Si<sub>0.75</sub>Ge<sub>0.25</sub> (001) 2x1, clean, fully strained to Si, in-plane strain −1.0%, reaction BH3(g) → BH2* + H* (dissociative adsorption) at the two atoms of one dimer (bare Ge and bare Ge), A = 2.36 nm² per surface cell
functional: HSE06-D3(BJ)//r2SCAN+rVV10
remark: not checked against measurements; one random arrangement of the alloy
adsorption energy before reaction (negative if bound): -1.49 eV
reaction energy relative to the separated reactants: -1.42 eV

the reaction WBr5* + BH2* → WBr4* + BH2Br* on W(110)
functional: RPBE//rev-vdW-DF2
remark: this method puts whole depositions too far uphill
surface reaction energy ΔE, each adsorbate in its own cell: -0.14 eV

beta-Ga<sub>2</sub>O<sub>3</sub>, point defect Cu<sub>Ga</sub>, Ga_oct site, q = 0, total spin moment 2 μ<sub>B</sub> per defect, 1×10²⁰ defects cm⁻³
functional: r2SCAN + T-matrix and Boltzmann transport
remark: this method missed its lab check; leaves out scattering by the defect's spin or reorientation
mean defect scattering rate of 1.5 THz phonons: 0.28 ns⁻¹
mean defect scattering rate of 2 THz phonons: 0.81 ns⁻¹
mean defect scattering rate of 3 THz phonons: 3.0 ns⁻¹
mean defect scattering rate of 4 THz phonons: 17 ns⁻¹
mean defect scattering rate of 6 THz phonons: 28 ns⁻¹

amorphous In-Ga-Zn oxide (In:Ga:Zn = 5:1:6), O atom (neighbours Zn at 1.95 Å (which has 5 O), Zn at 2.04 Å (5 O), In at 2.15 Å (5 O), In at 2.27 Å (5 O); 2.74 Å from the defect) at interstitial H (charge -1; as H on metal; nearest metals In at 1.8 Å, Zn at 2.2 Å, Zn at 2.5 Å, Zn at 3.2 Å and In at 3.3 Å)
functional: LAK ΔSCF on r2SCAN geometries
remark: not checked against measurements; a learned potential made the glass; usually not the lowest form at this charge; without the cell's charged background, about 0.2 eV higher per unit of positive charge
E<sub>B</sub>(O 1s) − ⟨E<sub>B</sub>(O 1s, defect-free film)⟩: -0.77 eV

β-Si<sub>3</sub>N<sub>4</sub>(0001) with 6.0 NH<sub>2</sub>/nm² and 6.0 NH/nm², gain peak (mostly the antisymmetric C-H stretch of CH3 bonded to Si) in the infrared difference spectrum (after less before, reacting groups only, field normal to the surface, 20 cm-1 line width) of the step N-H* + SiMe3Cl → N-SiMe2Cl* + CH4, in-plane cell area of 1.5 nm²
functional: r2SCAN+rVV10
remark: not checked against measurements; the product may have lower forms
increase in infrared intensity per cell (equivalent single line of the same height): 6.9 km/mol

dissociation of adsorbed cyclo[C(CHCH<sub>2</sub>)CHCHCHCHCH] into cyclo[C(CHCH)CHCHCHCHCH]* and H* on Ru(0001)
functional: RPBE//rev-vdW-DF2
forward barrier E<sub>a</sub>,fwd, referenced to the adsorbed reactant: 0.56 eV
TS energy vs. gas-phase reactant: -0.75 eV

amorphous SiO<sub>2</sub> with 4.1 OH/nm², reaction Ru(tmm)(CO)3 → Ru(tmm)(CO)2* + CO (Ru(tmm)(CO)3 = tricarbonyl(trimethylenemethane)ruthenium) at a full inhibitor layer of (3-aminopropyl)triethoxysilane (bound by APTES + H* → SiC7H18NO2* + C2H6O; 1.4 per nm²), A = 1.45 nm² per cell
functional: rev-vdW-DF2//r2SCAN+rVV10
remark: not checked against measurements; from a constrained structure, not a true saddle; one patch of a glass that a learned potential made; the slab has a lower form
TS energy relative to separated reactants: 1.77 eV
ΔE‡ (from the adsorbed state): 2.32 eV
inhibitor-induced shift in transition-state energy (inhibited minus uninhibited surface, each at its best site): 0.69 eV

TiAl (space group P4/mmm), P trapped at a vacancy of Al, P next to 8 Ti and 4 Al
functional: r2SCAN
remark: run without spin, though r2SCAN would give the crystal moments
smallest ħω of the three localized P modes in a rigid host lattice: 21 meV
energy quantum of the second-highest of the three localised phosphorus vibrations with the host held fixed: 21 meV
vibrational quantum hν of P in a rigid host (stiffest of three modes): 28 meV

bare WC(0001), ending in W, reaction Ru(EtCp)2 → C14H17Ru* + H* (by C-H scission; Ru(EtCp)2 = bis(ethylcyclopentadienyl)ruthenium) at a full inhibitor layer of aniline (bound by aniline → C6H6N* + ½ H2; 3.4 per nm²), A = 0.88 nm² per cell
functional: optB88-vdW//r2SCAN+rVV10
remark: not checked against measurements; an unconfirmed saddle; crowded by its periodic images; other bonds change too
ΔE‡ (from the adsorbed state): 1.83 eV

ZnO (zinc oxide), vanadium replacing Zn, charge +3, atom: O with 1 V at 1.74 Å and 3 Zn at 2.19 Å, 1.7 Å from the defect
functional: HSE06 ΔSCF on r2SCAN geometries
remark: such values missed their lab check
O 1s binding energy shift with respect to the pristine bulk: 2.69 eV

gaseous RuH(C2H5)(CO)2
functional: ωB97X-V
electric dipole moment: 3.07 D

cubic In<sub>2</sub>O<sub>3</sub>, migration of the C interstitial, path: the lowest for long-range travel, charge +4
functional: HSE06
remark: a rival form or path lies close; not checked against measurements
migration volume ΔV<sub>m</sub> = ∂E<sub>m</sub>/∂P: -0.7 Å3
rate of change of the diffusion barrier with equibiaxial tensile strain in the (001) plane, lowest value over orientations: -78 meV/%
highest slope of migration energy vs. tensile biaxial strain in the (001) plane among hop orientations: 64 meV/%
min. dE_m/dε over orientations (uniaxial stress ∥ [110], tensile ε > 0): -57 meV/%
largest (most positive) strain coefficient of the migration energy among orientations, under uniaxial tension along [110]: 100 meV/%

amorphous In-Ga-Zn-O (In:Ga:Zn = 1:1:2), O atom (bonded to 1 In, 1 Ga and 1 Zn; 3.26 Å from the defect) at an O vacancy holding one H (charge +1; as H on metal; the missing O was bonded to 2 Ga and 1 Zn; nearest metals Ga at 1.8 Å, Ga at 2.1 Å, Ga at 3.2 Å, Zn at 3.4 Å and Zn at 3.4 Å)
functional: r2SCAN
remark: such values missed their lab check; a learned potential made the glass; includes a lasting rearrangement of the glass
¹⁷O quadrupole coupling C_Q (eQV_zz/h): 5.01 MHz
EFG asymmetry parameter η: 0.44

Cu-Al compound CuAl (space group C2/m, No. 12), (110) surface plane, outer planes as cut: Cu/Cu/Cu/Al at depths of 0.0/0.4/0.8/1.0 Å, axes: 12.1 × 4.1 × 6.9 Å
functional: RPBE//rev-vdW-DF2
remark: not checked against measurements
work function: 4.22 eV

substitutional S atom in the top layer of Mo(110), relaxed S position: off-site
functional: r2SCAN+rVV10 on rescaled rev-vdW-DF2 geometries
remark: the same calculation in rev-vdW-DF2 missed its lab check on pure metals
reaction energy for substituting S for Mo, consuming H<sub>2</sub>S(g) and releasing H<sub>2</sub>(g) and Mo(s): -1.74 eV
ΔE<sub>seg</sub> (this site minus the equivalent site at 4.4 Å depth): -3.09 eV

reaction CrO<sub>2</sub>(OH)<sub>2</sub>(g) + e⁻ → CrO<sub>2</sub>(OH)(g) + OH⁺(g) + 2e⁻
functional: B2GP-PLYP-D3(BJ)//ωB97X-D3(BJ)
remark: not checked against measurements; the double hybrid and the other functionals disagree; spin-contaminated
thermodynamic threshold energy at 0 K: 19.15 eV

InGaZnO<sub>4</sub> in the amorphous state, O atom (neighbours Ga at 1.84 Å (which has 4 O), Zn at 2.00 Å (4 O), Zn at 2.10 Å (5 O), Zn at 2.22 Å (5 O)), no defects, quench #5, broadening = 1 eV, energy calibrated to expt. ZnO peak
functional: r2SCAN with half a core hole
remark: not checked against measurements; a learned potential made the glass
O K-edge XANES peak height (absolute cross section, peak 1 of 4): 1.34 Mb
σ<sub>abs</sub> at O K-edge peak 2 of 4: 0.86 Mb
σ<sub>abs</sub> at the 3rd of 4 O K-edge peaks: 0.65 Mb
O K-edge absorption cross section at the 4th of 4 peaks: 0.48 Mb

1T-HfS<sub>2</sub> (space group P-3m1, No. 164), point defect F<sub>i</sub>
functional: HSE06
remark: a lower state may be missing; this method missed its lab check
highest stable charge state: 1 e
lowest stable net charge: -1 e

gas-phase fragmentation of SiH<sub>3</sub>(NSi<sub>2</sub>H<sub>6</sub>)⁺ to H⁺ and neutral SiH<sub>2</sub>(NSi<sub>2</sub>H<sub>6</sub>)
functional: ωB97M-V//ωB97X-D3(BJ)
remark: not checked against measurements
dissociation energy (T = 0 K): 8.21 eV

amorphous indium zinc oxide with an atomic In:Zn ratio of 1:5, Zn atom (neighbours O at 1.92, 2.05 and 2.05 Å; H at 1.66 Å; nearest metal Zn at 2.72 Å; 1.66 Å from the defect) at an O vacancy holding one H (charge -1; as H on metal; the missing O was bonded to 1 In and 3 Zn; nearest metals Zn at 1.8 Å, Zn at 2.2 Å, In at 2.3 Å, Zn at 2.5 Å and Zn at 3.1 Å)
functional: HSE06 ΔSCF on r2SCAN geometries
remark: not checked against measurements; a learned potential made the glass; it may ionize in a larger cell; metals trap two of the electrons, and in HSE06 such forms are almost never as stable as charge +1; without the cell's charged background, about 0.2 eV higher per unit of positive charge
E<sub>B</sub>(Zn 2p) − ⟨E<sub>B</sub>(Zn 2p, defect-free film)⟩: 0.41 eV

fully oxygen-covered TiN(111), with the O adatoms extending the N sublattice and a third of them carrying H, F atom (in HF, which has no bond to the surface; bonded to H; donating an H bond to O) of reacted ClF3 (split into Cl (on Ti), 2 × F (on Ti) and HF (with H from the slab, with no bond to the surface)), surface coverage 1.08 nm⁻²
functional: r2SCAN ΔSCF on r2SCAN+rVV10 geometries
remark: not checked against measurements; an idealized termination; other products may be lower
chemical shift ΔE<sub>b</sub> of the F 1s photoelectron line against its mean position for the different Cl-bonded F atoms in ClF<sub>3</sub> vapour, on adding the substrate's work function before adsorption: -4.13 eV
initial-state part of the F 1s shift (relative to F bonded to Cl in gaseous ClF3, the mean over its unlike such atoms, after adding the adsorbate-free surface's work function): -4.10 eV
final-state (screening) part of the F 1s shift (relative to F bonded to Cl in gaseous ClF3, the mean over its unlike such atoms, after adding the adsorbate-free surface's work function): -0.03 eV

the gas-phase reaction Co(acac)2 + HF → CoF(acac) + Hacac, acac: acetylacetonato
functional: r2SCAN-D4//PBE0-D3(BJ)
remark: not checked against measurements
ΔH<sub>rxn</sub> at 298 K: 73.8 kJ/mol

SiBrI adsorbed on the Si-terminated TaSi<sub>2</sub>(10-12) surface
functional: RPBE//rev-vdW-DF2
remark: the same calculation in rev-vdW-DF2 missed its lab check; some starts fell apart, so it may be short-lived
ΔE<sub>f</sub> [HBr(g)/SiH<sub>4</sub>(g)/HI(g)/H<sub>2</sub>(g) reference]: -1.38 eV

the aqueous cleavage of the Si-Si bond of SiH(SiH3)2-SiH3 (a cluster model of silicon) by OH⁻ with N(CH3)4⁺, 3 further explicit waters, etchant at 1 mol/L, its parts already together, associative path
functional: PBE0-D3(BJ)/SMD//B3LYP-D4
remark: this method missed its lab check
ΔG<sub>RC</sub> relative to isolated reactants (T = 25 °C): 27.4 kJ/mol
G(TS1) − G(separated reactants) for Si–O formation at 25 °C: 50.2 kJ/mol
G<sub>rel</sub> of the 1st intermediate (adduct, T = 25 °C, referenced to separated reactants): 33.0 kJ/mol
relative Gibbs energy of TS2 (Si-Si cleavage, 25 °C, separated reactants = 0): 60.2 kJ/mol
Gibbs free energy of the second intermediate (bond cleaved, new group on the central atom) relative to the separated reactants at 25 °C: 46.3 kJ/mol
ΔG of the product complex vs. separated reactants (25 °C): -38.6 kJ/mol